Computed values

compound & space group & case & functional & result \\
\hline
NbAs & I41md & +2.4% biaxial strain in the (001) plane, other dimensions held & DFT (PBEsol) & mean nearest-neighbour distance 2.637 Å; shortest Nb nearest-neighbour distance 2.637 Å; longest Nb bond length in the first coordination shell 2.660 Å \\
Ru$_2$N & No. 166 & +1.8% shear deformation between [0001] and [1$\bar{1}$00] & r2SCAN meta-GGA & mean nearest-neighbour distance 2.105 Å; shortest Ru nearest-neighbour distance 2.105 Å; longest Ru bond length in the first coordination shell 2.131 Å \\